Computed values

Calculations on the first transition state in the aqueous cleavage of the B-O bond of B(OH)2-OSi(OH)3 (a cluster model of borosilicate glass) by HF (6 further explicit waters, etchant at 1 mol/L, associative path; at this point: B-F forms and H transfer) with ωB97M-V/SMD//B3LYP-D4 yield a B-O Wiberg bond order (bond to the leaving group) of 0.85, an intrinsic atomic orbital charge on the central B of 0.91 e, an intrinsic atomic orbital charge on the leaving O of -0.88 e and a B-F Wiberg bond order (forming bond) of 0.27. Calculations on the reaction of Cu(iPr-amd) with O in the gas phase to form Cu(CH3CH(CH3)NC(CH2)NCH(CH3)CH3) + OH (iPr-amd: N,N'-diisopropylacetamidinate) with PW6B95-D3(BJ)//ωB97X-D3(BJ) (remark: the same calculation in ωB97M-V missed its lab check on transition metals' reaction enthalpies) yield a reaction enthalpy at 298 K of -28.2 kJ/mol. With DD-PBE0 on HSE06 geometries, we obtain for a substitutional Be impurity at the Si site (Be_{Si}) in 4H-SiC (4H polytype, charge -1, spin 1/2, on the hexagonal site of Si, about Cs symmetry, nucleus: Be with 3 C at 1.82 to 1.83 Å, part of the defect, 2.29 Å from the atom with the most spin) an isotropic ⁹Be hyperfine coupling a of 1.48 MHz, an axial ⁹Be hyperfine coupling b (A∥ = a + 2b) of -1.31 MHz, a quadrupole coupling eQVzz/h of ⁹Be of 1.66 MHz and a net spin on the atom (in its Voronoi cell) of 0.052 electrons. Calculations on a Zn interstitial (Zn_{i}) in InAl3P4 (P-43m, #215) (ordered phase of the alloy) with HSE06 yield a distance from the Zn atom to its nearest neighbour, P (charge +2) of 2.36 Å, a distance from the Zn atom to its nearest neighbour, P (charge +1) of 2.38 Å and a distance from the Zn atom to its nearest neighbour, Al (charge 0) of 2.54 Å. Calculations on an O atom (bonded to 3 In and 1 Zn at 2.11 to 2.25 Å) in amorphous oxide with a metal composition of In:Ga:Zn = 3:2:1 (undefected host, quenched structure no. 7) with r2SCAN with semicore states (remark: such values missed their lab check; a learned potential made the glass) yield a quadrupole coupling C_Q of ¹⁷O of 2.89 MHz. With LAK on r2SCAN geometries, we obtain for an O atom (bonded to 1 Ga and 3 Zn at 1.86 to 2.03 Å) in amorphous oxide with a metal composition of In:Ga:Zn = 1:3:6 (undefected host, quenched structure no. 6) (remark: such values missed their lab check; a learned potential made the glass) a quadrupole coupling C_Q of ¹⁷O of 2.76 MHz. Calculations on a Ge–Ge defect pair (Ge_{Al}–Ge_{Al}) in w-AlN (charge -1, spin 1/2, about Cs symmetry, nucleus: Al with 4 N at 1.82 to 1.90 Å, 4.42 Å from the atom with the most spin, mean of 2 alike) with PBEsol on HSE06 geometries (remark: this charge is never the stable one; the isotropic part lacks core polarization) yield an isotropic ²⁷Al hyperfine coupling a of 9.12 MHz and an axial ²⁷Al hyperfine coupling b (A∥ = a + 2b) of 0.18 MHz. With PBEsol ΔSCF on r2SCAN+rVV10 geometries, we obtain for a surface Al atom (bonded to 8 Al, and to O of the adsorbate; 0.2 Å above the adsorbate-free surface's top heavy atom) beside intact adsorbed HCOOH on clean Al(111) (surface coverage 0.91 nm⁻²) (remark: its lab check passed, but had no case like this) a core-level Al 2p3/2 binding energy (from the Fermi level, calibrated to one measured line) of 73.11 eV and a core-level Al 2p3/2 binding-energy shift (relative to the substrate's own line) of 0.46 eV. Calculations on randomly placed Zr atoms on Mo sites in Mo (Im-3m) (12.0 per 100 lattice sites) with r2SCAN on PBEsol geometries yield a density of states at the Fermi level of 0.51 states/(eV atom). With r2SCAN+rVV10, we obtain for one V atom on free-standing monolayer 1H-WS2 with a vacancy of one W and three of its S neighbours (cut from the upper face) (where it lands from above, in a periodic sheet of 77 atoms) a highest filled level relative to the vacuum (on the atom's side) of -5.82 eV and a lowest empty level relative to the vacuum (on the atom's side) of -5.53 eV. With HSE06 on r2SCAN+rVV10 geometries, we obtain for wurtzite GaN with Ca on 16.7% of the cation sites and Hf on 16.7% of the cation sites ((0001) film at +2% biaxial strain, one quasi-random Ga32Ca8Hf8N48 cell, uniform polarization reversal through the layered hexagonal structure) a calculated band gap (at the transition state) of 2.5 eV. With RPBE//r2SCAN+rVV10, we obtain for the reaction HBr(g) → Br(surface) + 1/2 H2(g) on silicon (111) surface, initially bare with a (2×2) adatom and rest-atom structure, with 2.6 × 10¹⁴ Br atoms/cm² adsorbed (1.53 nm² surface cell) (remark: r2SCAN+rVV10 missed its lab check on metals) a mean reaction energy (from zero up to this coverage) of -1.49 eV.